Computed values

r²SCAN predicts that orthorhombic Gd₃O₄ [Pnma] has a magnetic moment per atom of 0.0 μ_B/atom.

diffusion Monte Carlo on cohesion (with LDA's fixed nodes) gives monoclinic AlSbF₈ [C2/c] a cohesive energy E_coh from diffusion quantum Monte Carlo of 4.29 eV/atom.

r2SCAN+rVV10 gives the (310) surface of Mo2MnB2 [P4/mbm] a work function Φ of 4.4 eV.

r2SCAN+U predicts that orthorhombic Ce₂Cl₅F₂ [Cmmm] (remark: the magnetic order is undecided) has a magnetic moment per atom of 0.1 μ_B/atom.

r2SCAN+U+rVV10 gives Ni2O2·H2O [P-1] a calculated band-gap energy of 2.8 eV.

r2SCAN+rVV10 gives rhombohedral Bi₂TeSe₅ [R-3m] a heat of formation of -0.3 eV/atom.

r²SCAN gives rhombohedral NiPd₂Ag₂ [R-3m] a calculated density of 10.70 g/cm3, a formation energy with respect to competing phases of 63 meV atom⁻¹, an energy of cohesion of 3.72 eV/atom and a DOS(EF) of 0.58 per eV per atom.

r2SCAN+U gives CoMn2O5 [Cmcm] a site magnetic moment (max.) of 3.00 μB, a saturation magnetization of 0.00 T, a spin polarization ratio at the Fermi energy (absolute value) of 0.00 % and an energy by which FM order is favored over the best competing order of -50 meV per magnetic atom.

r²SCAN gives monoclinic TaVO₃F₄ [Cc] a calculated density of 4.30 g/cm3, a formation energy with respect to competing phases of 22 meV atom⁻¹ and an energy of cohesion of 5.79 eV/atom.

r²SCAN predicts that Ba2Ge17 [Fd-3m] has a magnetic moment per atom of 0.0 μ_B/atom.

r²SCAN predicts that orthorhombic Y₂Fe₄AlSi₃ [Amm2] has a calculated density of 5.32 g/cm3, a formation energy with respect to competing phases of 68 meV atom⁻¹, an energy of cohesion of 4.92 eV/atom and a DOS(EF) of 0.47 per eV per atom.

r2SCAN+U gives GaMoO4 [P21/c] a heat of formation of -2.0 eV/atom.

r²SCAN predicts that tetragonal MnAl₂ [P4/nmm] has an average volume per atom of 14 Å3/atom.

PET-MAD, harmonic, on a structure that the potential relaxed and DFT didn't predicts that trigonal Ti₃Cu₃Sb₄ [P-3m1] has a lowest zone-center optical phonon frequency (MLIP, imaginary shown as negative) of 9 cm⁻¹, a MLIP highest zone-center phonon frequency without the non-analytical correction of 252 cm⁻¹, a lowest phonon frequency at cell-doubling wavevectors from a machine-learning potential (negative if imaginary) of 4 cm⁻¹, a MLIP minimum phonon frequency ω_min (negative if imaginary, otherwise 0) of 0 cm⁻¹, a highest phonon wavenumber calculated with a machine-learning force field of 252 cm⁻¹ and an average phonon frequency from a machine-learning interatomic potential of 154 cm⁻¹.

r2SCAN+rVV10 gives monoclinic ScAl₄Bi₄ [Pm] a calculated density of 7.13 g/cm3, a formation energy with respect to competing phases of 62 meV atom⁻¹, an energy of cohesion of 3.42 eV/atom and a DOS(EF) of 0.30 per eV per atom.

r²SCAN predicts that the monoclinic Sr₃BiMn₂Ti₂O₁₂ (110) surface [Cc] has a surface energy σ of 0.9 J m⁻².

r²SCAN gives hexagonal ZrCoGe [P-62m] a site magnetic moment (max.) of 1.40 μB, a saturation magnetization of 0.00 T, a spin polarization ratio at the Fermi energy (absolute value) of 0.00 % and an energy by which FM order is favored over the best competing order of -41 meV per magnetic atom.

r²SCAN gives orthorhombic Li₆LaAs₃ [Pnma] a magnetic moment per atom of 0.0 μ_B/atom.

r²SCAN predicts that hexagonal Li₂₀Ni₆N₉ [P-62m] (remark: the magnetic order is undecided) has a magnetic moment per atom of 0.0 μ_B/atom.

r²SCAN predicts that the (010) surface of Li4HfF8 [Pnma] has a surface energy σ of 0.6 J m⁻².

r²SCAN predicts that V5Mn2Zn3 [P4/mmm] has a heat of formation of 0.0 eV/atom.

r²SCAN predicts that rhombohedral ZrTi₃TaN₅ [R3m] has a magnetic moment per atom of 0.0 μ_B/atom.

r²SCAN gives monoclinic Ba₂SrNb₂As₄ [C2/m] a calculated band-gap energy of 0.0 eV.

r²SCAN gives the orthorhombic La₄Mn₃CuSi₄B₁₂ (021) surface [C222] a surface energy σ of 1.4 J m⁻².